DFT results

With GGA-PBEsol, we obtain for zinc metagermanate ilmenite a volume per atom of 9.9 Å^3/atom. Calculations on the Pd2PtHf (100) surface (I4/mmm) (slab thickness = 4.0 Å) with HSE12s yield a WF of 4.39 eV. With r²SCAN, we obtain for YZr11 (P6/mmm) an electronic density of states near the Fermi level (within about 0.4 eV) of 1.163 states/eV per atom. With r2SCAN+SOC, we obtain for Ag_Mg in RhMg2 (I4/mcm) (1 out of 16) an electronic density of states near the Fermi level (within about 0.4 eV) of 0.422 states/eV per atom.